Relaxed structures from a DFT study of these cases:
- C on O's site with added H near the interface of amorphous Al2O3 on β-Ga2O3(-201)
- C on O's site near the interface of amorphous Al2O3 on β-Ga2O3(-201)

They can include metastable forms and reference structures, such as a clean host or a free molecule. Learned potentials proposed many of the starting structures, and made any amorphous part.

A periodic cell (Al48CGa60HO161, charge -1), relaxed in r2SCAN:
271
Lattice="10.5862 0 0 0.3246 10.5813 0 0 0 25.3893" pbc="T T T"
Al 0.447 9.931 0.031
Ga 5.953 8.678 0.119
Ga 3.664 6.651 0.226
Ga 7.81 0.142 0.418
Ga 9.863 2.247 0.353
Ga 1.676 4.231 0.459
O 3.367 4.849 0.825
O 5.436 6.933 0.773
O 7.592 9.068 1.021
O 0.97 2.663 1.083
O 0.389 5.515 1.068
O 4.747 9.954 1.098
O 9.576 0.463 1.173
O 3.868 1.911 1.246
O 6.188 4.019 1.17
O 8.376 6.128 1.158
O 6.637 1.435 1.26
O 2.589 7.691 1.274
O 10.474 8.483 1.297
O 1.832 10.426 1.311
O 8.784 3.386 1.391
Ga 6.437 5.875 2.023
Ga 4.325 3.755 2.102
Ga 2.06 1.597 2.24
Ga 8.676 8.016 2.179
Ga 3.191 9.271 2.17
Ga 1.022 7.184 2.252
Ga 5.043 0.788 2.434
Ga 7.256 2.888 2.495
Ga 9.361 4.944 2.484
Ga 10.827 10.108 2.634
O 4.922 5.304 3.13
O 7.1 7.352 3.139
O 2.743 3.207 3.166
O 3.29 0.378 3.303
O 5.491 2.517 3.344
O 9.875 6.71 3.26
O 7.654 4.625 3.366
O 2.063 6.011 3.409
O 4.271 8.17 3.394
O 1.472 8.82 3.397
O 9.237 9.44 3.427
O 0.61 1.079 3.478
O 6.44 10.237 3.483
O 8.324 1.748 3.585
O 10.51 3.919 3.553
Ga 3.764 6.487 3.962
Ga 5.966 8.524 4.006
Ga 7.776 0.085 4.149
Ga 1.64 4.351 4.087
Ga 9.998 2.26 4.167
Ga 9.728 6.884 5.148
Ga 3.143 0.514 5.174
Ga 5.37 2.627 5.216
Ga 7.55 4.744 5.224
Ga 1.353 8.934 5.251
O 4.857 0.94 5.701
O 9.25 5.201 5.738
O 0.853 7.234 5.699
O 3.049 9.401 5.722
O 7.07 3.057 5.761
O 4.201 3.817 5.947
O 1.477 4.465 5.946
O 6.396 5.943 5.947
O 3.647 6.582 5.86
O 8.587 8.077 5.925
O 5.827 8.684 5.876
O 10.772 10.163 5.92
O 7.62 0.243 5.964
O 2.013 1.694 5.995
O 9.852 2.434 5.994
Ga 4.827 5.367 6.937
Ga 7.04 7.505 6.933
Ga 4.068 8.334 6.936
Ga 0.422 1.102 7.047
Ga 8.112 1.96 7.029
Ga 2.647 3.222 6.994
Ga 10.271 4.124 7.005
Ga 1.869 6.221 6.971
Ga 9.225 9.632 7.027
Ga 6.227 10.471 6.962
O 9.3 0.746 7.934
O 4.676 9.877 7.942
O 6.512 1.438 7.984
O 0.878 2.874 8.034
O 8.677 3.581 8.049
O 3.081 4.997 7.987
O 0.327 5.638 8.006
O 5.258 7.104 7.963
O 2.507 7.765 7.952
O 7.417 9.22 7.963
O 10.318 8.453 8.105
O 1.533 0.047 8.233
O 3.707 2.177 8.228
O 5.857 4.313 8.217
O 8.076 6.454 8.193
Ga 3.232 0.483 8.775
Ga 5.394 2.624 8.797
Ga 7.517 4.831 8.792
Ga 9.774 6.851 8.794
Ga 1.356 8.955 8.788
H 8.52 2.746 9.457
Ga 5.159 7.23 9.827
Ga 7.325 9.38 9.833
Ga 0.714 2.93 9.897
Ga 2.959 5.096 9.855
O 9.129 9.555 10.211
O 8.211 2.39 10.33
O 2.441 3.418 10.411
O 4.656 5.559 10.422
O 6.837 7.693 10.413
O 0.208 1.266 10.51
O 6.048 10.57 10.451
O 3.082 0.629 10.636
O 3.98 8.406 10.587
O 1.262 9.041 10.647
O 5.309 2.766 10.669
O 10.239 4.229 10.652
O 7.468 4.955 10.662
O 1.845 6.309 10.66
O 9.685 6.931 10.658
Ga 9.003 0.724 10.752
Ga 4.621 9.935 11.571
Ga 1.363 0.251 11.661
Ga 6.3 1.503 11.722
Ga 3.483 2.423 11.68
Ga 8.682 3.756 11.741
Ga 5.705 4.568 11.716
Ga 0.292 5.739 11.674
Ga 7.886 6.659 11.695
Ga 2.46 7.844 11.655
Ga 10.097 8.671 11.688
C 7.761 0.517 12.358
O 4.661 1.194 12.734
O 1.988 1.799 12.687
O 6.96 3.427 12.732
O 4.133 3.967 12.663
O 6.324 6.108 12.701
O 8.563 8.107 12.706
O 2.905 9.591 12.668
O 10.76 10.245 12.687
O 9.139 5.414 12.791
O 0.716 7.501 12.789
O 5.716 8.972 12.803
O 9.767 2.645 12.863
O 1.344 4.704 12.878
O 3.5 6.871 12.952
Ga 7.466 9.505 13.245
Ga 9.237 0.95 13.423
Ga 0.863 3.034 13.424
Ga 5.202 7.346 13.447
Ga 3.01 5.185 13.473
Al 2.804 9.742 14.432
Al 4.68 1.216 14.532
Al 6.91 3.4 14.519
Al 9.156 5.497 14.608
Al 0.581 7.644 14.594
O 4.461 10.159 14.944
O 6.333 1.761 14.957
O 8.558 3.878 15.106
O 0.205 5.979 15.13
O 1.325 0.257 15.175
O 5.681 4.532 15.213
O 2.182 8.242 15.157
O 7.297 9.534 15.177
O 9.145 1.03 15.252
O 0.779 2.947 15.259
O 2.91 5.07 15.284
O 8.034 6.678 15.327
O 5.356 7.393 15.299
O 3.554 2.318 15.378
O 10.023 8.766 15.404
Al 6.444 6.083 15.906
Al 1.884 1.73 16.036
Al 7.334 0.662 16.085
Al 4.084 3.91 16.104
Al 5.603 9.076 16.115
Al 9.661 2.731 16.236
Al 10.533 10.359 16.195
Al 1.368 5.153 16.447
Al 8.477 8.31 16.387
O 5.67 0.146 17.04
Al 2.37 8.31 16.956
O 7.98 2.241 17.107
O 0.147 1.385 17.16
O 10.478 4.188 17.203
O 8.744 10.197 17.223
O 6.772 8.111 17.311
O 3.977 9.05 17.252
O 2.647 4.16 17.436
O 6.927 5.266 17.393
O 1.531 6.785 17.352
O 1.069 9.453 17.471
O 2.641 1.037 17.563
O 5.099 3.526 17.675
O 9.327 7.205 17.694
Al 4.125 0.133 17.909
Al 6.975 3.416 18.099
Al 1.116 0.425 18.3
Al 8.217 5.962 18.346
Al 3.806 4.11 18.729
Al 0.338 7.439 18.68
Al 7.805 0.573 18.787
Al 10.215 4.12 18.931
O 8.46 4.275 18.991
Al 6.638 8.293 19.086
O 6.619 1.93 19.183
O 10.711 5.761 19.561
O 2.11 7.915 19.638
O 4.381 0.439 19.665
O 4.17 5.558 19.666
O 7.487 6.827 19.705
O 4.934 8.34 19.706
O 7.548 9.658 19.684
O 9.144 0.705 19.882
O 0.459 2.89 19.876
O 10.303 8.597 19.921
O 1.174 0.183 19.971
O 3.483 2.938 20.012
Al 3.615 7.178 20.109
Al 5.212 2.066 20.289
Al 1.936 3.075 20.834
Al 4.415 9.711 20.794
Al 10.522 1.286 20.903
Al 1.229 9.11 20.858
Al 9.05 9.623 20.851
O 5.808 3.72 20.986
Al 5.026 5.3 21.346
Al 0.326 5.832 21.308
Al 7.985 6.508 21.379
O 1.663 4.668 21.682
O 9.236 5.247 21.833
O 4.089 6.867 21.799
O 2.918 9.434 21.775
O 8.638 8.044 21.919
O 10.593 10.25 21.919
O 5.382 1.477 21.988
O 1.568 1.832 21.969
O 0.899 7.335 22.008
O 6.409 6.243 22.065
O 5.55 9.317 22.078
O 9.487 2.218 22.238
O 8.136 10.564 22.309
Al 6.155 0.072 22.748
Al 5.601 3.137 22.778
O 4.286 4.417 22.78
Al 5.482 7.646 22.823
Al 8.883 3.744 22.897
Al 9.252 0.65 23.215
Al 2.643 4.76 23.185
O 7.187 3.708 23.503
Al 3.099 9.416 23.565
Al 1.729 1.721 23.692
Al 0.973 7.374 23.741
Al 8.619 8.286 23.672
O 6.911 7.957 23.99
O 3.049 0.536 24.111
O 2.053 3.408 24.163
O 2.193 6.14 24.217
O 9.858 7.037 24.238
O 4.267 8.167 24.185
O 1.519 8.957 24.261
O 0.226 1.026 24.36
O 5.268 2.419 24.421
O 9.75 4.15 24.403
O 9.404 9.724 24.394
O 6.194 10.496 24.502
O 8.248 1.664 24.674
Al 4.487 0.969 25.159
Al 6.819 2.881 25.165
Al 9.575 5.654 25.299

A periodic cell (Al48CGa60HO161, charge +5), relaxed in r2SCAN:
271
Lattice="10.5862 0 0 0.3246 10.5813 0 0 0 25.3893" pbc="T T T"
Al 0.515 9.914 0.012
Ga 3.733 6.622 0.239
Ga 6.015 8.648 0.169
Ga 9.944 2.229 0.312
Ga 7.87 0.122 0.394
Ga 1.751 4.209 0.385
O 3.426 4.827 0.816
O 5.488 6.915 0.817
O 1.042 2.649 1.04
O 7.668 9.051 1.032
O 9.64 0.454 1.141
O 0.465 5.476 1.066
O 8.432 6.079 1.138
O 4.82 9.934 1.097
O 3.93 1.891 1.229
O 6.223 4.006 1.183
O 6.713 1.41 1.257
O 8.772 3.349 1.303
O 2.644 7.671 1.262
O 10.514 8.479 1.299
O 1.895 10.413 1.287
Ga 6.481 5.839 2.029
Ga 4.373 3.732 2.067
Ga 3.236 9.259 2.142
Ga 2.115 1.578 2.199
Ga 1.062 7.161 2.198
Ga 8.729 8.003 2.188
Ga 5.096 0.76 2.409
Ga 7.29 2.861 2.483
Ga 9.378 4.925 2.454
Ga 10.865 10.092 2.601
O 2.796 3.179 3.164
O 4.958 5.271 3.154
O 9.907 6.694 3.231
O 7.158 7.326 3.152
O 3.347 0.365 3.282
O 5.528 2.487 3.324
O 7.688 4.59 3.35
O 2.07 6.027 3.404
O 4.303 8.182 3.401
O 1.515 8.815 3.375
O 0.658 1.051 3.461
O 10.513 3.898 3.52
O 9.289 9.438 3.469
O 6.469 10.242 3.531
O 8.336 1.753 3.614
Ga 3.785 6.489 3.887
Ga 1.653 4.344 3.983
Ga 6.009 8.505 3.975
Ga 10.037 2.231 4.112
Ga 7.81 0.086 4.153
Ga 3.179 0.519 5.118
Ga 5.36 2.633 5.143
Ga 9.736 6.885 5.079
Ga 7.541 4.752 5.181
Ga 1.365 8.953 5.194
O 9.232 5.223 5.715
O 0.808 7.301 5.74
O 4.857 0.982 5.776
O 7.019 3.089 5.809
O 3.627 6.62 5.813
O 3.028 9.453 5.76
O 2.015 1.709 5.898
O 1.457 4.498 5.865
O 6.393 5.986 5.865
O 8.592 8.062 5.911
O 5.844 8.714 5.873
O 7.623 0.3 6.028
O 9.841 2.382 5.961
O 4.246 3.789 6.019
O 10.774 10.158 5.958
Ga 4.815 5.457 6.824
Ga 0.496 1.119 6.924
Ga 2.573 3.264 6.869
Ga 10.252 4.149 6.92
Ga 1.87 6.238 6.886
Ga 7.046 7.473 6.889
Ga 4.06 8.361 6.899
Ga 9.229 9.567 6.94
Ga 6.211 10.414 6.909
Ga 8.123 2.03 6.963
O 0.843 2.898 7.928
O 3.066 5.032 7.921
O 5.249 7.15 7.913
O 7.454 9.212 7.945
O 9.294 0.753 7.957
O 8.699 3.563 7.992
O 0.346 5.635 7.99
O 2.516 7.757 7.961
O 4.697 9.889 7.974
O 1.512 0.075 8.242
O 6.427 1.534 8.215
O 3.518 2.207 8.182
O 5.857 4.499 8.163
O 8.061 6.439 8.213
O 10.237 8.533 8.236
Ga 5.13 2.906 8.444
Ga 1.368 8.95 8.738
Ga 3.222 0.487 8.755
Ga 7.57 4.766 8.771
Ga 9.778 6.829 8.751
Ga 2.84 5.235 9.743
Ga 5.082 7.185 9.749
Ga 9.349 0.795 9.782
Ga 0.685 3.098 9.753
Ga 7.415 9.117 9.777
Ga 6.459 1.433 10.169
O 2.365 3.556 10.339
O 0.367 1.389 10.395
O 4.534 5.565 10.411
O 6.767 7.547 10.407
O 8.986 9.8 10.413
O 8.15 2.025 10.497
O 5.189 2.789 10.451
O 10.104 4.283 10.535
O 6.194 10.329 10.475
O 1.708 6.388 10.616
O 9.566 7.003 10.633
O 3.943 8.378 10.576
O 1.207 9.156 10.623
O 3.304 0.664 10.677
O 7.356 4.777 10.675
Ga 3.402 2.482 11.458
Ga 4.691 9.799 11.538
Ga 8.655 3.646 11.606
Ga 5.59 4.498 11.616
Ga 10.735 5.784 11.617
Ga 2.356 7.894 11.616
Ga 10.015 8.761 11.646
Ga 1.282 0.292 11.666
Ga 7.792 6.578 11.683
O 2.016 1.817 12.612
O 4.068 3.877 12.625
O 8.418 8.21 12.595
O 2.849 9.635 12.614
O 10.505 10.386 12.594
O 6.987 3.014 12.675
O 8.985 5.428 12.74
O 6.204 5.974 12.715
O 0.593 7.602 12.736
O 5.875 1.097 12.78
C 6.96 1.694 12.802
O 9.69 2.625 12.782
O 1.162 4.667 12.761
O 3.328 6.827 12.904
O 5.66 8.83 12.877
Ga 8.896 1.017 13.184
Ga 2.824 5.122 13.296
Ga 0.781 2.971 13.364
Ga 5.01 7.198 13.441
Ga 7.281 8.753 13.856
Al 2.74 9.855 14.364
H 6.329 2.555 14.516
Al 8.897 5.622 14.547
Al 0.43 7.772 14.522
O 4.35 10.278 14.918
O 1.263 0.4 15.06
O 9.005 0.993 15.058
O 2.588 5.167 15.138
O 10.539 6.141 15.063
O 7.809 7.066 15.087
O 2.028 8.382 15.092
O 0.671 3.059 15.189
O 6.181 2.072 15.347
O 8.44 4.104 15.319
O 5.199 7.584 15.281
O 9.873 8.898 15.346
O 7.082 9.795 15.332
Al 4.597 1.22 15.565
O 3.404 2.482 15.55
O 5.497 4.813 15.718
Al 10.61 10.487 15.95
Al 3.818 4.214 15.958
Al 7.528 0.861 16.099
Al 1.699 1.831 16.11
Al 6.355 6.499 16.118
Al 9.635 2.945 16.198
Al 5.35 9.208 16.201
Al 1.123 5.389 16.276
Al 6.919 3.853 16.551
Al 8.511 8.496 16.591
Al 2.186 8.428 16.896
O 10.588 1.492 16.983
O 5.145 0.387 17.055
O 8.009 2.408 17.052
O 10.56 4.302 17.22
O 7.318 5.514 17.223
O 1.427 6.872 17.274
O 6.654 8.142 17.336
O 3.79 9.073 17.289
O 8.579 10.271 17.282
O 0.893 9.58 17.388
O 3.088 4.357 17.518
O 2.347 1.105 17.642
O 9.35 7.336 17.737
Al 3.691 0.102 18.118
O 5.838 3.586 18.113
Al 0.647 0.519 18.429
Al 8.462 5.958 18.442
Al 4.253 4.111 18.748
Al 0.412 7.438 18.743
Al 8.027 0.382 18.946
Al 10.408 4.085 18.957
O 8.627 4.239 19.13
Al 6.696 8.2 19.19
Al 7.124 3.326 19.362
O 9.628 0.836 19.464
O 6.844 1.587 19.518
O 10.702 5.773 19.556
O 2.163 7.794 19.637
O 4.44 5.55 19.708
O 4.988 8.276 19.731
O 4.339 0.311 19.758
O 0.725 2.85 19.775
O 7.58 6.727 19.769
O 7.783 9.478 19.764
O 1.368 0.048 19.948
O 3.76 2.889 19.975
O 10.383 8.558 19.979
Al 3.685 7.083 20.145
Al 5.21 1.784 20.33
Al 2.169 3.044 20.774
Al 0.163 1.223 20.943
O 6.186 3.727 20.851
Al 1.351 9.043 20.88
Al 4.451 9.568 20.888
Al 9.149 9.345 21.069
Al 5.212 5.283 21.35
Al 0.445 5.78 21.32
Al 8.097 6.398 21.469
O 1.837 4.647 21.59
O 9.371 5.16 21.847
O 4.19 6.793 21.843
O 2.976 9.325 21.843
O 1.721 1.805 21.916
O 10.654 10.216 21.867
O 5.487 1.453 22.033
O 0.978 7.29 22.018
O 9.592 2.159 22.144
O 6.522 6.192 22.147
O 8.738 7.91 22.059
O 5.669 9.252 22.095
O 8.233 10.525 22.236
O 4.424 4.256 22.605
Al 6.267 0.01 22.773
Al 5.755 3.065 22.841
Al 9.024 3.663 22.908
Al 5.57 7.595 22.898
Al 2.808 4.728 23.122
Al 9.326 0.618 23.205
O 7.322 3.683 23.497
Al 3.166 9.371 23.637
Al 1.844 1.693 23.669
Al 1.069 7.311 23.759
Al 8.7 8.173 23.829
O 3.154 0.505 24.098
O 2.191 3.384 24.1
O 6.979 7.905 24.057
O 2.316 6.082 24.18
O 4.349 8.134 24.22
O 0.318 0.992 24.3
O 9.964 6.95 24.277
O 1.578 8.907 24.277
O 9.896 4.054 24.407
O 9.476 9.681 24.37
O 5.398 2.409 24.455
O 6.306 10.471 24.514
O 8.336 1.617 24.613
Al 4.586 0.957 25.155
Al 6.957 2.878 25.213
Al 9.652 5.561 25.309

A periodic cell (Al48CGa60HO161, charge +5), relaxed in r2SCAN:
271
Lattice="10.5862 0 0 0.3246 10.5813 0 0 0 25.3893" pbc="T T T"
Al 0.512 9.899 0.008
Ga 6.015 8.624 0.136
Ga 3.734 6.614 0.226
Ga 9.945 2.218 0.307
Ga 7.869 0.097 0.391
Ga 1.759 4.201 0.368
O 3.427 4.82 0.83
O 5.486 6.904 0.822
O 1.044 2.646 1.044
O 7.655 9.031 1.032
O 9.638 0.436 1.145
O 0.46 5.46 1.067
O 8.432 6.066 1.144
O 4.814 9.922 1.092
O 3.922 1.875 1.24
O 6.234 3.989 1.183
O 6.715 1.391 1.271
O 8.799 3.329 1.34
O 2.648 7.652 1.272
O 10.51 8.458 1.307
O 1.889 10.4 1.297
Ga 6.485 5.829 2.022
Ga 4.373 3.72 2.068
Ga 3.236 9.247 2.137
Ga 2.113 1.571 2.2
Ga 1.06 7.144 2.197
Ga 8.727 7.985 2.182
Ga 5.094 0.751 2.409
Ga 7.296 2.85 2.484
Ga 9.389 4.907 2.45
Ga 10.865 10.081 2.601
O 2.801 3.164 3.186
O 4.963 5.258 3.162
O 9.903 6.672 3.246
O 7.159 7.314 3.16
O 3.342 0.355 3.288
O 5.53 2.482 3.326
O 7.691 4.584 3.354
O 2.065 6.017 3.418
O 4.298 8.178 3.408
O 1.51 8.8 3.381
O 0.652 1.044 3.473
O 9.287 9.425 3.468
O 6.462 10.235 3.535
O 8.329 1.753 3.643
O 10.51 3.898 3.557
Ga 3.784 6.481 3.878
Ga 1.657 4.332 3.994
Ga 6.007 8.497 3.968
Ga 7.808 0.073 4.14
Ga 10.034 2.227 4.123
Ga 3.164 0.522 5.118
Ga 5.345 2.638 5.138
Ga 9.732 6.859 5.091
Ga 7.523 4.761 5.173
Ga 1.361 8.941 5.195
O 4.843 0.989 5.776
O 7.002 3.104 5.823
O 9.205 5.207 5.774
O 3.614 6.625 5.814
O 0.795 7.297 5.762
O 3.015 9.46 5.774
O 1.998 1.713 5.911
O 1.446 4.492 5.884
O 6.383 5.999 5.862
O 8.594 8.057 5.908
O 5.839 8.725 5.873
O 7.62 0.297 6.021
O 9.819 2.399 5.989
O 4.24 3.787 6.036
O 10.775 10.157 5.955
Ga 4.801 5.474 6.82
Ga 0.497 1.107 6.936
Ga 8.102 2.008 6.921
Ga 2.564 3.264 6.887
Ga 10.262 4.139 6.941
Ga 1.866 6.238 6.899
Ga 7.036 7.491 6.88
Ga 4.055 8.371 6.905
Ga 9.234 9.554 6.928
Ga 6.199 10.423 6.908
O 9.306 0.741 7.948
O 3.056 5.037 7.931
O 5.246 7.166 7.916
O 7.463 9.228 7.942
O 0.815 2.897 7.964
O 0.331 5.631 8.006
O 2.517 7.756 7.975
O 4.694 9.897 7.986
O 8.622 3.496 8.13
O 5.842 4.521 8.145
O 6.405 1.528 8.191
O 3.506 2.206 8.186
O 8.075 6.468 8.195
O 1.51 0.073 8.271
O 10.243 8.552 8.261
Ga 5.119 2.922 8.416
Ga 3.224 0.492 8.789
Ga 7.521 4.849 8.781
Ga 9.787 6.843 8.775
Ga 1.385 8.941 8.776
H 8.38 2.682 9.394
Ga 9.472 0.673 9.758
Ga 0.7 3.115 9.802
Ga 2.857 5.253 9.759
Ga 5.068 7.223 9.758
Ga 7.425 9.125 9.771
Ga 6.43 1.434 10.147
O 8.211 2.093 10.239
O 2.388 3.567 10.341
O 0.397 1.391 10.422
O 5.224 2.821 10.404
O 4.554 5.587 10.404
O 6.769 7.561 10.383
O 8.977 9.815 10.455
O 6.233 10.339 10.502
O 10.112 4.31 10.56
O 1.724 6.43 10.609
O 9.574 7.025 10.649
O 3.941 8.43 10.58
O 3.365 0.696 10.699
O 7.389 4.827 10.673
O 1.192 9.187 10.659
Ga 3.42 2.494 11.478
Ga 5.619 4.515 11.627
Ga 0.186 5.837 11.632
Ga 2.364 7.934 11.644
Ga 4.707 9.828 11.577
Ga 7.784 6.624 11.694
Ga 10.011 8.782 11.717
Ga 1.254 0.317 11.767
Ga 8.704 3.81 11.756
O 2.019 1.85 12.625
O 7.022 3.101 12.556
O 4.083 3.897 12.594
O 8.403 8.23 12.591
O 10.462 10.431 12.625
O 5.846 1.23 12.742
O 1.179 4.679 12.742
O 6.21 6.011 12.697
O 2.85 9.665 12.65
C 6.934 1.807 12.823
O 9.72 2.629 12.764
O 9.006 5.473 12.77
O 0.602 7.616 12.771
O 3.342 6.845 12.882
O 5.677 8.844 12.88
Ga 8.859 1.08 13.272
Ga 2.844 5.138 13.281
Ga 0.797 3.002 13.411
Ga 5.011 7.216 13.457
Ga 7.289 8.714 13.901
Al 2.794 9.873 14.422
Al 8.946 5.621 14.605
Al 0.468 7.758 14.587
O 4.41 10.313 14.935
O 1.281 0.409 15.073
O 9.018 1.032 15.117
O 2.621 5.168 15.098
O 10.593 6.118 15.1
O 7.812 7.036 15.067
O 2.066 8.391 15.122
O 0.718 3.075 15.225
O 8.496 4.058 15.264
O 5.213 7.599 15.278
O 6.291 2.068 15.436
O 9.891 8.902 15.358
O 7.138 9.738 15.377
Al 4.74 1.261 15.59
O 3.452 2.459 15.573
O 5.471 4.841 15.587
Al 3.839 4.194 15.915
Al 10.62 10.5 15.973
Al 1.747 1.826 16.133
Al 6.344 6.456 16.083
Al 7.513 0.933 16.151
Al 5.362 9.215 16.232
Al 9.664 2.974 16.255
Al 6.84 3.715 16.297
Al 1.23 5.337 16.349
Al 8.486 8.54 16.596
Al 2.193 8.436 16.939
O 10.61 1.505 17.004
O 5.169 0.334 17.095
O 7.276 5.409 17.145
O 8.044 2.501 17.175
O 10.572 4.308 17.25
O 1.426 6.882 17.287
O 6.653 8.115 17.344
O 3.792 9.075 17.309
O 8.585 10.301 17.297
O 2.984 4.41 17.438
O 0.895 9.592 17.401
O 2.36 1.107 17.673
O 9.317 7.321 17.721
O 5.686 3.517 17.933
Al 3.718 0.114 18.138
Al 0.658 0.528 18.443
Al 8.377 5.94 18.368
Al 4.172 4.108 18.679
Al 0.384 7.413 18.74
Al 8.026 0.359 18.966
Al 7.118 3.266 19.042
Al 10.369 4.102 18.983
O 8.599 4.283 19.131
Al 6.68 8.201 19.185
O 6.828 1.563 19.439
O 9.624 0.811 19.485
O 4.403 5.561 19.627
O 10.739 5.767 19.576
O 2.161 7.81 19.632
O 7.546 6.717 19.729
O 4.978 8.298 19.737
O 4.344 0.362 19.785
O 0.675 2.848 19.797
O 7.78 9.459 19.777
O 3.694 2.911 19.931
O 1.364 0.05 19.965
O 10.379 8.544 19.975
Al 3.681 7.091 20.127
Al 5.244 1.887 20.308
O 6.127 3.684 20.624
Al 2.137 3.036 20.766
Al 0.148 1.211 20.948
Al 1.352 9.035 20.866
Al 4.446 9.603 20.882
Al 9.147 9.318 21.063
Al 5.22 5.22 21.245
Al 0.447 5.77 21.329
Al 8.091 6.358 21.413
O 1.827 4.632 21.602
O 9.371 5.137 21.848
O 4.188 6.74 21.815
O 2.976 9.312 21.84
O 1.707 1.799 21.921
O 10.648 10.194 21.878
O 5.509 1.464 22.019
O 0.982 7.279 22.025
O 8.729 7.868 22.034
O 6.516 6.136 22.094
O 5.648 9.238 22.101
O 9.581 2.132 22.164
O 8.228 10.487 22.249
O 4.435 4.219 22.551
Al 6.581 10.58 22.756
Al 5.719 3.028 22.881
Al 9.005 3.644 22.893
Al 5.563 7.548 22.854
Al 2.828 4.72 23.097
Al 9.322 0.592 23.201
O 7.296 3.646 23.481
Al 3.167 9.348 23.624
Al 1.841 1.681 23.664
Al 1.072 7.294 23.76
Al 8.694 8.148 23.796
O 6.973 7.864 24.033
O 3.145 0.483 24.101
O 2.212 3.373 24.096
O 2.321 6.058 24.184
O 4.347 8.099 24.209
O 0.315 0.978 24.311
O 9.964 6.936 24.276
O 1.583 8.887 24.29
O 9.865 4.032 24.413
O 9.469 9.656 24.375
O 5.371 2.385 24.485
O 6.298 10.452 24.507
O 8.326 1.601 24.63
Al 4.567 0.918 25.164
Al 6.945 2.843 25.212
Al 9.647 5.549 25.304
